First-principles data

Within PET-OMat-S (machine-learned potential), ScFe$_{2}$CP (No. 63) is found to have a Voigt–Reuss–Hill shear modulus of 101.0 GPa, a Young's modulus (Voigt–Reuss–Hill average) of 260.6 GPa, a ν$_{VRH}$ of 0.290, a polycrystalline longitudinal elastic wave velocity v$_{l}$ of 7.771 km/s, a shear sound speed (polycrystalline) of 4.227 km/s and a Debye temperature from elastic wave velocities of 617.9 K. Pb2Sn4S3Se3 (P2/m) was studied in DFT (LDA) (remark: doubtful: it includes the strain energy of another functional's geometry), where its ΔE$_{f}$ equals -0.45 eV atom⁻¹. Within DFT-PBEsol, a (001) thin film of YPt$_{4}$Ge (about 14 Å thick (on the ordered crystal's own axes), with Sc for the outermost Y) is found to have a nearest-neighbor distance averaged over all atoms of 2.560 Å, a distance between the outermost atomic planes of 11.38 Å and a shortest interatomic distance between a substituted site and the remainder of the film of 2.629 Å. A neutral platinum vacancy (next to 10 Pt and 2 Te) in Pt$_{8}$Te (No. 139) (27-atom cell) was studied in DFT-PBEsol, where its N(E) within ~0.4 eV of E$_{F}$ equals 0.889 states/eV per atom. Within PET-MAD-S 1.6 (machine-learned potential), ordered Mg$_{0.4}$Cd$_{0.3}$Hg$_{0.3}$S$_{0.2}$Se$_{0.8}$ (No. 6) is found to have a ΔE$_{f}$ of -0.91 eV atom⁻¹. The (100) surface of TaCo4Al3 (I4/mmm) (4.1 Å film) was studied in DFT-HSE06 (remark: doubtful), where its E$_{vac}$ − E$_{F}$ equals 4.71 eV. Within r2SCAN+SOC, a (11-20)-oriented surface of InGa$_{3}$BP$_{5}$ (No. 160) (5.7 Å film) (remark: doubtful: it includes the strain energy of another functional's geometry) is found to have a surface energy per unit area of 0.66 J/m2. Within DFT-PBEsol, a (100) thin film of Sc$_{5}$SiSe$_{4}$ (about 9 Å thick ({310} on the underlying cubic axes), with Te for the outermost Se) is found to have a N(E) within ~0.2 eV of E$_{F}$ of 0.488 states/eV per atom. Within DFT-PBEsol, a neutral arsenic vacancy (site 4 of 4) in ordered In$_{0.625}$Ga$_{0.375}$P$_{0.375}$As$_{0.625}$ (No. 25) (32-atom cell, from the pure elements) (remark: doubtful) is found to have a defect formation enthalpy ΔH$_{f}$ of 2.44 eV. Within PBE0, half-Heusler ZrNiGe (No. 216) is found to have a Voigt–Reuss–Hill shear modulus of 92.23 GPa, a Young's modulus (Voigt–Reuss–Hill average) of 230.5 GPa, a C$_{11}$ of 274.3 GPa, a C$_{12}$ of 93.15 GPa, a C$_{44}$ of 93.37 GPa and a ν$_{VRH}$ of 0.250. Within r2SCAN-L, a (10-11)-oriented surface of Ta$_{2}$NbIn$_{2}$Se$_{6}$ (No. 155) (10.1 Å film) is found to have an E$_{vac}$ − E$_{F}$ of 4.20 eV. Within DFT-HSE06, the (11-20) surface of GdTlSe2 (R-3m) (4.1 Å film) is found to have an EA of 2.83 eV. Within r2SCAN+SOC, gallium substituting for indium (10-fold site) in Ba$_{4}$SrIn$_{6}$ (No. 187) (1 in 18) (remark: doubtful: it includes the strain energy of another functional's geometry) is found to have a substitution energy of 0.16 eV. Within HSE12s, tin substituting for gallium (site 2 of 2) in ZnGa$_{4}$Al$_{5}$ (No. 2) (1 in 20) is found to have a N(E) within ~0.4 eV of E$_{F}$ of 0.326 states/eV per atom. BeCu$_{2}$SiSe$_{4}$ (No. 38) was studied in DFT-HSE06 (remark: doubtful), where its computed band-gap energy equals 0.24 eV. Within DFT-r2SCAN, manganese substituting for silicon in chalcopyrite cadmium silicon arsenide (10% Mn) is found to have a length of lattice vector a of 5.910 Å, a c of 11.03 Å, a mean dopant–neighbour distance over the 4 closest atoms of 2.426 Å and a relative change in mean atomic volume of 0.522 %. A (1 1 0)-oriented surface of zircon-type holmium orthophosphate (9.8 Å film) was studied in DFT-PBEsol, where its EA equals 6.02 eV. Within DFT-HSE06, molybdenum substituting for titanium in cubic titanium trialuminide (1 in 8) is found to have a N(E) within ~0.4 eV of E$_{F}$ of 0.465 states/eV per atom. NdBr$_{3}$ (neodymium(III) bromide) (No. 63) was studied in rVV10 (remark: doubtful: differences from other cells or methods may come from unequal k-meshes, smearings or other settings), where its reciprocal of the direction-averaged inverse hole effective mass equals 1.442 m₀. Nb2WCrC2 (P4mm) was studied in DFT-HSE06, where its computed band-gap energy equals 0.00 eV. Within HISS+SOC, Au substituting for Mg in MgYAl4 (P-3m1) (1 in 6) is found to have a N(E) within ~0.4 eV of E$_{F}$ of 0.352 states/eV per atom. Within DFT-r2SCAN, a (0001)-oriented surface of Hf$_{3}$ZrIn$_{3}$ (No. 176) (12.5 Å film) is found to have a nearest-neighbor distance averaged over all atoms of 2.978 Å, a height difference between the highest and lowest nuclei in the film of 10.26 Å and a shortest interatomic distance of 2.902 Å. Within r2SCAN+SOC, a neutral indium antisite on the zinc site in Ca$_{3}$Au$_{4}$Zn$_{2}$In$_{2}$ (No. 164) (33-atom cell) is found to have a N(E) within ~0.4 eV of E$_{F}$ of 0.465 states/eV per atom. Within DFT-PBEsol, selenium substituting for nitrogen (site 2 of 2) in orthorhombic magnesium silicon nitride (No. 33) (6.25% Se) is found to have a total spin magnetic moment of the cell of 1 μB and a largest local magnetic moment (spin contribution) of 0.079 μB. A neutral selenium vacancy (next to 1 Be and 3 Zn) in Be$_{2}$CdZn$_{2}$Se$_{5}$ (No. 160) (40-atom cell) was studied in DSH, where its computed maximum gap around the Fermi energy equals 2.217 eV and its computed HOMO-LUMO gap equals 2.217 eV. The (010) surface of MgSiPAs (Cc) (12.4 Å film) was studied in SCAN (remark: doubtful: it includes the strain energy of another functional's geometry), where its surface energy per unit area equals 0.86 J/m2. Within MS1, indium substituting for silicon (site 1 of 2) in delta′-strontium metasilicate (No. 14) (1 in 8) is found to have a computed maximum gap around the Fermi energy of 3.669 eV and a computed HOMO-LUMO gap of 0.747 eV. Within MACE-MPA-0 (machine-learned potential), CoPt8 (I4/mmm) is found to have an incompressibility of 255 GPa. Within DFT-HSE06, a (0 0 1)-oriented surface of Li$_{2}$O (lithia) (No. 136) (12.2 Å film) is found to have a computed minimum direct band gap of 4.474 eV. IrRh$_{3}$P$_{8}$ (No. 1) was studied in DFT-PBEsol, where its ΔE$_{f}$ equals -0.75 eV atom⁻¹. Gd substituting for Ba in scheelite-type BaWO4 (I41/a) (25% Gd) was studied in DFT-PBEsol, where its length of lattice vector a equals 5.510 Å, its c equals 12.08 Å, its mean dopant–neighbour distance over the 8 closest atoms equals 2.485 Å and its relative change in mean atomic volume equals -6.999 %. Within r2SCAN+SOC, a neutral P-on-Ru antisite (4-fold site) in ZrRu6P4 (P-6m2) (33-atom cell) is found to have a N(E) within ~0.4 eV of E$_{F}$ of 0.389 states/eV per atom.